Simulation summary

With DFT-HSE06, we obtain for an O-vacancy–H complex near the interface of Al-doped HfO2/SiO2 on Si(001) (0.5 Å into the amorphous SiO2 from interface 2, the first interface of SiO2 with HfO2) (remark: one site in one model; the passivant doesn't stay bonded at the defect) an integrated spin density in charge state -1 of 0.00 μB, a nearest-neighbour distance of the H atom (H–Al), q = -1 of 1.804 Å and an IAO partial charge on H (charge state -1) of -0.30 e.
With r²SCAN+rVV10 on rescaled r²SCAN geometries, we obtain for one B atom captured by the Mo monovacancy in MoP (space group P-6m2) (3 P and 3 Mo around B, counting Mo vacancy formation relative to pure Mo, B chemical potential set by its α-rhombohedral phase) (remark: not checked against measurements) a solution energy without ZPE correction of 4.03 eV.
Calculations on the Ta_Hf-H_i complex in m-HfO2 (total magnetic moment 1 μB for q = -1 and 2 μB for q = -2, metastable configuration at q = -1) with DFT-r2SCAN (remark: the pair isn't bound at some charges; from an extrapolated curve; such values missed their lab check) yield a reorganization energy in charge state -2, from the optimized geometry of charge state -1 of 0.68 eV and a dimensionless Huang–Rhys coupling constant S for the defect relaxing in charge state -2 from its charge -1 geometry of 16.
With PBEsol ΔSCF on HSE06 geometries, we obtain for an Al atom (bonded to 4 N at 1.89 to 1.91 Å; 3.9 Å from the defect's centre; 1.6 Å into the Al0.25Ga0.75N from the interface at the Ga face (0001) of GaN) at interstitial H (charge +1; 0.2 Å into the Al0.25Ga0.75N from the interface at the Ga face (0001) of GaN) in a stack of pseudomorphic Al0.25Ga0.75N on GaN(0001) (remark: atoms' shifts narrowly missed their lab check; one small model of the interface; the alloy is an ordered stand-in; the frozen core made Al's shifts 12% off in test molecules) a ΔBE (Al 2p, same atom, with defect minus without) of 0.25 eV, an Al 2p ΔBE, initial-state part (with defect minus without, same atom) of 0.24 eV and a final-state component of the Al 2p CLS vs. the same atom in the defect-free cell of 0.01 eV.
With PBEsol on HSE06 geometries, we obtain for the Mo_In-N_O complex in bixbyite In2O3 (space group Ia-3) (charge +1, spin 1/2, on the In site with 6 O at a mean 2.19 Å, about C1 symmetry, nucleus: In with 6 O at 2.12 to 2.27 Å, 3.37 Å from the atom with the most spin) (remark: not a gapped ground state in this method; the isotropic part lacks core polarization) an A_iso(¹¹⁵In) of 312 MHz and an axial hyperfine parameter b for indium-115 (with A∥ = a + 2b) of 3.84 MHz.
With DFT-HSE06, we obtain for In-site Sn near the a-HfO2/a-In3GaZn2O8 interface (a-In3GaZn2O8 side, 6.3 Å from interface 2, site with 5 O nearest neighbors) (remark: one site in one model) an integrated spin density in charge state +1 of 0.00 μB, a nearest-neighbour distance of the Sn atom (Sn–O), q = +1 of 2.017 Å and an IAO partial charge on Sn (charge state +1) of 1.74 e.
Calculations on a free-standing 1.47 nm diameter [111] nanowire of CoAl (space group Pm-3m) (74 atoms per repeat, as Al37Co37) with DFT-PBEsol yield an average bond length change upon relaxation from the ideal cut of -0.6 % and a largest center-to-center distance between atoms across the nanowire of 13.7 Å.
Calculations on a 180°-rotated MgCl2 homobilayer with a top-layer shift of 1/6 of the long cell diagonal, measured from AbC CbA stacking (sites lettered from the bottom, anions in capitals, AbC AcB is at 1/3) with r²SCAN+rVV10 (remark: not checked against measurements) yield a stacking energy with respect to AbC AcB of 29.03 meV per unit cell, an interlayer gap Δz between the interfacial atomic planes of 3.457 Å and a potential step ΔV (upper minus lower vacuum) of -2.1 mV.
With DFT-HSE06, we obtain for the point defect Ga_Zn in ordered Mg0.5Zn0.5O (space group Pmc2_1) (ordered alloy, elemental reference states for all atomic chemical potentials) (remark: not checked against measurements) a defect formation energy at mid-gap of -1.68 eV, a favored charge state for the Fermi level at the gap center of 1 e and a formation energy at the VBM for charge state +1 of -3.62 eV.
With r²SCAN ΔSCF on r²SCAN+rVV10 geometries, we obtain for a surface O atom (bonded to H and 2 La, and to Ta of the adsorbate; donating an H bond to O; level with the adsorbate-free surface's top heavy atom) beside the adsorbed product of the step O-H* + Ta(NtBu)(NEt2)3 → O-Ta(NtBu)(NEt2)2* + HNEt2 on hydroxylated hexagonal La2O3(0001) surface at a coverage of 10.0 OH nm⁻² (at a coverage of 0.83/nm²) (remark: its lab check passed, but had no case like this; one of several forms of this termination; the surface is metastable, as it has a lower form; the substrate's O line converged slowly; the product may have lower forms) an O 1s XPS shift due to initial-state effects, measured from the substrate's own peak of 1.34 eV.
With r²SCAN+rVV10, we obtain for a shorted capacitor of wurtzite Al0.86B0.14N (0001) between WSi2(110) electrodes (8 cation planes thick, ordered alloy with zigzag chains of the rarer cation, tetragonal WSi2 strained to fit the film, single domain) (remark: not checked against measurements; an interface reacted) a zero-field OOP polarization of the mid-film geometry (layered-hexagonal ref.) of 137.2 μC/cm², an electric displacement D at the film center of 135.9 μC/cm² and a mid-film ε_⊥ (vs. bulk clamped to the film's in-plane lattice) of 0.0 %.
Calculations on a Si vacancy near the interface of SiO2 on Si(001) (model 3) (2.1 Å into the Si from interface 1, at a site bonded to 4 Si) with DFT-r2SCAN (remark: one site in one model; shallow levels aren't counted; the defect moves or rebonds away from this site; includes a wider rearrangement of the stack; its rebonding leaves an atom further out short of a bond) yield an energetically favored charge state with E_F at the VBM of silicon of 1 e and a thermodynamically stable charge state for E_F at the Si CBM of -1 e.
Calculations on an intermediate of the gas-phase ligand exchange Ir(acac)(cod) + Al(CH3)2Cl → Ir(cod)Cl + Al(acac)(CH3)2 (singlet, with both the old and the new bonds; acac: acetylacetonate, cod: 1,5-cyclooctadiene) with PBE0-D3(BJ)//ωB97X-D3(BJ) (remark: not checked against measurements) yield an enthalpy relative to the separated reactants at 298 K of -88.8 kJ/mol.
Calculations on vanadium substituting for titanium in TiB2 (space group P6/mmm) (Δμ_i ≤ 0 and vacancy E_f ≥ 0 as the only bounds on the rich limits, no limits from other compounds) with DFT-r2SCAN (remark: not checked against measurements; may not be converged with the cell's size) yield a heat of solution of bulk vanadium at the Ti-rich limit of 1.10 eV and a heat of solution of bulk vanadium at the B-rich limit of -2.26 eV.
Calculations on the point defect Mo_C in C (space group Fd-3m) (charge +1, spin 1/2, about C2v symmetry, nucleus: Mo with 12 C at 1.85 to 2.57 Å, part of the defect and with the most spin) with DD-PBE0 on HSE06 geometries yield a Voronoi spin population of the atom of 0.750 electrons.
Calculations on an ordered monolayer of the phosphonic acid C10H6F17O3P (R-PO(OH)2 → RPO3* + H2, R = 1H,1H,2H,2H-perfluorodecyl) on bare Co(0001) (3.81 molecules per nm², 2 per cell) with rev-vdW-DF2 (remark: this kind of calculation missed its lab check; such tilts were far too large) yield an average tail tilt angle from the surface normal of 30 °.